formula; system; method; result
HfO2 (polar orthorhombic, No. 29) doped with La and Nb on 6.25% and 6.25% of the cation sites respectively; epitaxially strained to the (001) plane of the polar phase at 0% biaxial strain, in its own lowest-energy orientation, single Hf28La2Nb2O64 SQS; r²SCAN+rVV10; "effective number of nearest neighbors of La 6.8; average bond length of La 2.368 Å; effective number of nearest neighbors of Hf 6.7; average bond length of Hf 2.133 Å; effective number of nearest neighbors of Nb 6.4; average bond length of Nb 2.043 Å"
t-phase Hf0.5Zr0.5O2 (space group P42/nmc) with 3.12 cation% La and 3.12 cation% P; 0 GPa, Hf15Zr15LaPO64 quasirandom supercell, single configuration; r²SCAN+rVV10; "effective number of nearest neighbors of La 7.8; average bond length of La 2.407 Å; effective number of nearest neighbors of Hf 6.4; average bond length of Hf 2.130 Å; effective number of nearest neighbors of Zr 6.6; average bond length of Zr 2.144 Å"
antipolar orthorhombic (Pbca) Hf0.5Zr0.5O2 with La on 6.25% of the cation sites and Ta on 6.25% of the cation sites; clamped to the polar phase's (001) plane at +2% biaxial strain, in its own lowest orientation, one quasi-random Hf14Zr14La2Ta2O64 cell; r²SCAN+rVV10; "effective number of nearest neighbors of La 6.9; average bond length of La 2.391 Å; effective number of nearest neighbors of Hf 6.7; average bond length of Hf 2.150 Å; effective number of nearest neighbors of Zr 6.7; average bond length of Zr 2.164 Å"
monoclinic (P21/c) Hf0.25Zr0.75O2 with La on 12.5% of the cation sites and compensating vacancies on 3.12% of the O sites; stress-free, one quasi-random Zr21Hf7La4O62 cell; r²SCAN+rVV10; "effective number of nearest neighbors of La 6.6; average bond length of La 2.398 Å; effective number of nearest neighbors of Zr 6.5; average bond length of Zr 2.139 Å; effective number of nearest neighbors of Hf 6.5; average bond length of Hf 2.124 Å"